DFT results

[hybrid DFT (HSE06)] Mg₇Sn [#225], (001) biaxial strain, ε = +3%: computed band gap = 0.0 eV
[vdW-DF] NbF₅ [#85], P = 6 GPa: computed band gap = 4.5 eV
[r2SCAN+D3(BJ)+SOC] Sr₃C [#67], P = 1.5 GPa: computed band gap = 0.0 eV
[DFT (LDA)] HfTiPd6 [P4/mmm]: computed band gap = 0.0 eV
[HSEsol] WNb₅Al₂ [#115]: computed band gap = 0.0 eV
[rev-vdW-DF2] SnHf₂S₂Se₄ [#156]: computed band gap = 0.3 eV
[hybrid DFT (HSE06)] rock-salt YC: computed band gap = 0.0 eV
[HSE06+D3(BJ)] C₄H₉P₇ [#11]: computed band gap = 0.0 eV
[vdW-DF] WAlO₄ [#12]: computed band gap = 1.2 eV
[HSEsol] AgZn₂GaO₄ [#121], P = 8 GPa: computed band gap = 1.5 eV
[hybrid DFT (HSE06)] LiZn₂SbSe₄ [#121]: computed band gap = 1.4 eV
[HISS] C2N2Se [Cmce]: computed band gap = 5.5 eV